Mo2WZrS8 in Pmm2, under uniaxial strain of -2% in the [100] direction; GFN1-xTB (tight binding) (remark: doubtful: it relaxed to a cell whose proportions differ from the given one's by over 8%); volume: 18.2 A^3/atom